Calculated properties

Within r²SCAN, GaAl3O6 (R32) (remark: doubtful: it includes the strain energy of another functional's geometry) is found to have a total energy with respect to the R3-ordered phase of 1.351 meV/atom.